Simulation summary

1. HgMgLi2 (P4/mmm): DFT-PBE (remark: doubtful: the cell and its end members may not have kept one structure) excess enthalpy over a mechanical mixture of Pm-3m LiHg and Pm-3m LiMg -37.96 meV per atom
2. HgMg3Li4 (Im-3m): DFT-PBEsol (remark: doubtful: it includes the strain energy of another functional's geometry) excess enthalpy over a mechanical mixture of Pm-3m LiHg and Pm-3m LiMg -8.120 meV per atom